DFT results

a-HfO2/ML-MoS2, S atom (bonded to 3 Mo at 2.38 to 2.39 Å; 1.6 Å into the monolayer MoS2 from the interface) in a stack by PBEsol ΔSCF on HSE06+D3(BJ) geometries (remark: atoms' shifts narrowly missed their lab check; one small model of the interface) → core-level S 2p binding-energy shift (relative to the mean line inside the monolayer MoS2) 0.01 eV, initial-state part of the S 2p shift (relative to the mean line inside the monolayer MoS2) 0.01 eV, final-state (screening) part of the S 2p shift (relative to the mean line inside the monolayer MoS2) 0.00 eV
the gas-phase dissociative electron attachment e⁻ + TiF4(CO) → TiF3(CO) + F⁻ by PBE0-D3(BJ)//ωB97X-D3(BJ) (remark: not checked against measurements) → 0 K thermochemical threshold energy 2.11 eV
5-fold site on the ScF3(100) surface, reaction Sc(PMe3)2* + 3 F* → Sc vacancy + ScF3(PMe3)2(g) at a top Sc atom (originally bonded to 5 F), A = 1.62 nm² per surface cell by RPBE//r2SCAN+rVV10 (remark: not checked against measurements; a state may be metastable; includes a rearrangement of the surface; the vacancy's form may be peculiar to r2SCAN+rVV10) → energy cost of releasing the etch product from the surface into the gas phase 1.41 eV
reaction H2O + Si(OH)(CH2SiH3)3 → SiH3(CH3) + Si(OH)2(CH2SiH3)2 in aqueous solution, 1 M in pure H2O, no dissociation, no explicit solvent waters by DLPNO-CCSD(T)/CBS//B3LYP-D4 plus ωB97M-V/SMD solvation (remark: checked against only a few measurements) → G(products) − G(reactants) at 25 °C -96.6 kJ/mol
reaction TiCpCl2* → TiCl2* + (Cp)* on N/Ti-terminated TiN(100) by r2SCAN+rVV10//rev-vdW-DF2 (remark: the same calculation in rev-vdW-DF2 missed its lab check; DFT didn't follow the whole path) → barrier height from the adsorbed reactant to the transition state 1.17 eV
conversion of the ring substituent C(CH3)2 to C(CH2)(CH3) in adsorbed cyclo[C(C(CH3)2)CHCHC(CH3)(O)CHCH] by O*, with formation of OH*, on Ru(10-11) by harmonic transition-state theory on rev-vdW-DF2 (remark: this method missed its lab check on barriers) → log10 of the forward rate constant in site⁻¹ s⁻¹ at 200 °C and unit coverages 0.2, log10 of the forward rate constant in site⁻¹ s⁻¹ at 300 °C and unit coverages 2.5, log10 of the forward rate constant in site⁻¹ s⁻¹ at 400 °C and unit coverages 4.1, base-10 logarithm of the per-site reverse rate constant in s⁻¹ at 300 °C and unit coverages 2.8
corundum (alumina), Ru_i defect, net magnetization 0 μB (q = +2), 1 μB (q = +1) by r2SCAN (remark: such values missed their lab check) → emission linewidth at 0 K for hole capture by the +1 charge state 0.81 eV
polar o-HfO2 (010) (bulk Pmn2_1, free-standing slab, 2 cation layers), indexing cell: 3.4 × 5.1 × 3.8 Å, adsorbates: none by r2SCAN on r2SCAN+rVV10 geometries (remark: not checked against measurements) → surface energy γ (mean of both faces) 0.91 J/m2, excess energy over the monoclinic bulk crystal (space group P21/c) 854.2 meV per cation, polymorph energy of the bulk from which the slab was cut, measured from the monoclinic (P21/c) bulk 125.0 meV per cation, absolute electrostatic potential energy difference between the vacuum regions on either side of the slab 0.00 eV
bare Rh(111) surface, O atom (in C4MoO4; bonded to C; O-C 1.14 Å; one of 2 alike) of reacted Mo(CO)6 (split into C4MoO4 (on Rh) and 2 × CO (on Rh)), adsorption density 1.01 nm⁻² by r2SCAN ΔSCF on r2SCAN+rVV10 geometries (remark: its lab check passed, but had no case like this; other products may be lower; a charge-transfer final state, so the main line may lie higher) → O 1s core-electron binding energy (CEBE) from E_F on a scale anchored to one measured line 531.57 eV
free-standing (001)-cut slab of Pbca TiO2 (brookite) containing 5 layers of metal atoms, indexing cell: 9.2 × 5.4 × 5.1 Å, adsorbates: none by r2SCAN+rVV10 (remark: this method missed its lab check) → percent change in the distance between cation planes 1 and 2 with respect to the bulk (counting inward from each surface and averaging the two) 9.1 %, percent change in the distance between cation planes 2 and 3 with respect to the bulk (counting inward from each surface and averaging the two) -0.4 %
m-zirconia, Cu_Zr defect, charge 0, spin 1/2, about C1 symmetry, nucleus: Cu with 4 O at 1.81 to 1.89 Å, part of the defect, 3.07 Å from the atom with the most spin by HSE06 → net unpaired spin inside the atomic Voronoi polyhedron -0.002 electrons, d-orbital spin population in the atom's PAW sphere -0.001 electrons
alpha-silicon nitride, Bi_Si defect, Wyckoff 6c, CN = 4 (N), d_avg = 1.74 Å, μ_i = μ_i(elemental phase) by rev-vdW-DF2 with HSE06 band edges (remark: not converged with the cell's size; not checked against measurements) → defect formation enthalpy with the Fermi energy at midgap 6.73 eV, stable charge state q at midgap E_F -1 e
gaseous SbFCl, name: chlorofluoroantimony by B2GP-PLYP-D3(BJ)//ωB97X-D3(BJ) (remark: not checked against measurements) → IE_v 8.50 eV, ionization energy (adiabatic) 8.43 eV, vertical electron affinity 1.37 eV
the aqueous cleavage of the Si-O bond of Si(CH3)2(OH)-OSiH3 (a cluster model of a low-k organosilicate) by HF with H3O⁺, 3 further explicit waters, etchant at 1 mol/L, its parts already together, direct path with no adduct by r2SCAN-D4/SMD//B3LYP-D4 (remark: this method missed its lab check; the change with temperature is unreliable) → base-10 logarithm of the per-bond Eyring rate in s⁻¹ at 80 °C and a pre-associated etchant concentration of 1 mol L⁻¹ -0.5
3-atom Ru cluster on the bare GaN(10-10) surface, unreacted adsorbed state by r2SCAN+rVV10 (remark: this method missed its lab check; the flat form isn't level) → energy of the heaped or upright form less the flat-lying form 0.60 eV
fluorine substituting for oxygen in amorphous InGaZnO4, E_F at the CB minimum, chemical potentials set to half the F2 and O2 energies, oxygen site previously 1.86 Å from Ga, 1.97 Å from Zn and 2.21 Å from In by r2SCAN (remark: a learned potential made the glass; not checked against measurements; one site in one model; in a larger cell the conduction band may take its electrons; includes a lasting rearrangement of the glass) → E^f (q = -1) 1.01 eV